Calculated properties

Cd2ZnTe3 (No. 44), [001] axis strained uniaxially by +0.75% / DFT (PBEsol) / lowest zone-centre optic mode frequency (negative when imaginary) 36.16 cm-1
ScBPAs (No. 160) / DFT (PBEsol) / lowest zone-centre optic mode frequency (negative when imaginary) 19.09 cm-1